Formula & Symmetry & Case & Theory & Remark & Bulk modulus [GPa] \\
\hline
Cs2YScSe4 & No. 164 & on the lattice of Cs2YScS4 & DFT (r2SCAN) & - & 65 \\
Ga2TeSe & P-6m2 & - & BLYP+D3(BJ) & doubtful: it relaxed to a cell whose proportions differ from the given one's by over 8% & 39 \\
CdZn4S2Se3 & No. 119 & - & PBEsol+D3(BJ) & - & 74 \\
NaSeO4 & No. 2 & - & MACE-MPA-0+D3(BJ) (machine-learned potential) & - & 34 \\